GaAlBAs3 (11-20) surface (No. 156), 5.8 Å thick film by PET-OMat-S (machine-learned potential) => surface energy σ 0.45 J/m^2
ordered NiGe0.5Si0.5 (001) surface (No. 11), 17.0 Å thick film by r2SCAN meta-GGA => surface energy σ 1.52 J/m^2